{"formula": "CsB₃H₈ (caesium octahydrotriborate)", "sg": "Cmcm", "case": "neutral vacancy on the Cs sublattice (V_Cs), 72 atoms per supercell, pure elements as reference", "xc": "DFT (r2SCAN)", "defect formation energy [eV]": 5.69}
{"formula": "CuIn2S2Se2", "sg": "C2", "case": "neutral Se vacancy, 35-atom cell, from the pure elements", "xc": "r2SCAN+D3(BJ)-ATM", "remark": "doubtful: it includes the strain energy of another functional's geometry", "defect formation energy [eV]": 1.04}
{"formula": "Mg9LaSc2", "sg": "C2/m", "case": "Ti substituting for Sc, 1 in 6", "xc": "r2SCAN+D3(BJ)", "remark": "doubtful: it includes the strain energy of another functional's geometry", "ΔE_sub [eV]": 0.83}
{"formula": "La₂H₅", "sg": "I4₁/amd", "case": "neutral interstitial H (Hᵢ), in the hydrogen-rich limit, using a cell of 28 atoms", "xc": "hybrid DFT (HSE06)", "remark": "doubtful: it includes the strain energy of another functional's geometry", "defect formation energy [eV]": -0.27}